Crystal; Case; Functional; Remark; Result
HfCl₄/NH-terminated TiN(111), NH filling the next N layer; molecular adsorption, coverage 1.08 nm⁻²; r2SCAN+rVV10; an idealized termination; "shortest bond from adsorbate Hf to surface N 2.28 Å; shortest hydrogen bond (N-H···Cl, from the surface's H to the acceptor) 2.25 Å; largest change in Hf-Cl bond length on adsorption 0.178 Å"
Hf(HN(CH3)2)(N(CH3)2)2(NH) adsorbed on Hf/N-terminated HfN(100); -; rev-vdW-DF2; the program warned about an electronic state; "shortest bond from adsorbate Hf to surface N 2.17 Å; shortest bond from adsorbate Hf to surface Hf 3.13 Å; shortest bond from adsorbate N to surface Hf 2.11 Å; longest Hf-N bond length within the adsorbate 2.41 Å; longest C-N bond length within the adsorbate 1.48 Å"